Calculated properties

1. (100) Pd2SrSi2 surface in No. 139, film thickness 10.7 Å: r2SCAN+SOC workfunction 3.76 eV